Computed values

amorphous InGaZnO4 generated with a cooling rate of 270 K/ps, Zn atom (neighbours O at 1.87, 1.87, 2.07 and 2.08 Å; H at 1.85 Å; nearest metal Zn at 2.81 Å; 1.85 Å from the defect) at interstitial H (charge 0; as H on metal; nearest metals Zn at 1.7 Å, Zn at 1.9 Å, In at 2.7 Å, Ga at 2.9 Å and Ga at 3.1 Å) by LAK on r2SCAN geometries (remark: a learned potential made the glass; the structure isn't a minimum in HSE06; the isotropic part lacks core polarization; this form is never the stable one in HSE06) => ⁶⁷Zn isotropic hf coupling -47.3 MHz, smallest-magnitude principal value of the ⁶⁷Zn hyperfine tensor -31.9 MHz, ⁶⁷Zn HFC tensor principal value of intermediate magnitude -40.4 MHz, principal ⁶⁷Zn hyperfine coupling constant of largest magnitude -69.5 MHz
amorphous Ga-Zn oxide (Ga:Zn = 1:1), Zn atom (neighbours O at 1.94, 1.95 and 1.96 Å; nearest metal Ga at 2.71 Å; 2.39 Å from the defect) at an O vacancy holding two H (charge +1; as H2; the missing O was bonded to 2 Ga and 2 Zn; nearest metals Ga at 1.9 Å, Zn at 2.4 Å, Zn at 3.0 Å, Zn at 3.0 Å and Ga at 3.1 Å) by HSE06 on r2SCAN geometries (remark: not checked against measurements; a learned potential made the glass; the isotropic part lacks core polarization; this form is never the stable one in HSE06) => ⁶⁷Zn isotropic hf coupling 131 MHz, smallest-magnitude principal value of the ⁶⁷Zn hyperfine tensor 123 MHz, ⁶⁷Zn HFC tensor principal value of intermediate magnitude 125 MHz, principal ⁶⁷Zn hyperfine coupling constant of largest magnitude 144 MHz
In-Ga-Zn oxide (amorphous, 1:3:6 metal atomic ratio), Zn atom (neighbours O at 1.93, 1.98, 2.07 and 2.09 Å; H at 1.83 Å; nearest metal Ga at 2.84 Å; 1.83 Å from the defect) at interstitial H (charge 0; as H on metal; nearest metals Zn at 1.8 Å, Zn at 1.8 Å, Ga at 2.9 Å, Ga at 2.9 Å and Zn at 3.2 Å) by HSE06 on r2SCAN geometries (remark: a learned potential made the glass; the structure isn't a minimum in HSE06; the isotropic part lacks core polarization; this form is never the stable one in HSE06) => ⁶⁷Zn isotropic hf coupling -46.9 MHz, smallest-magnitude principal value of the ⁶⁷Zn hyperfine tensor -35.9 MHz, ⁶⁷Zn HFC tensor principal value of intermediate magnitude -49.6 MHz, principal ⁶⁷Zn hyperfine coupling constant of largest magnitude -55.3 MHz
amorphous Ga-Zn oxide (Ga:Zn = 1:5), Zn atom (neighbours O at 1.90, 1.93 and 2.00 Å; nearest metal Zn at 2.62 Å; 1.88 Å from the defect) at an O vacancy holding one H (charge 0; as H on metal; the missing O was bonded to 4 Zn; nearest metals Zn at 1.9 Å, Zn at 1.9 Å, Zn at 1.9 Å, Zn at 2.7 Å and Zn at 2.9 Å) by r²SCAN (remark: not checked against measurements; a learned potential made the glass; it may ionize in a larger cell; the isotropic part lacks core polarization; this form is never the stable one in HSE06) => ⁶⁷Zn isotropic hf coupling 222 MHz, smallest-magnitude principal value of the ⁶⁷Zn hyperfine tensor 210 MHz, ⁶⁷Zn HFC tensor principal value of intermediate magnitude 214 MHz, principal ⁶⁷Zn hyperfine coupling constant of largest magnitude 242 MHz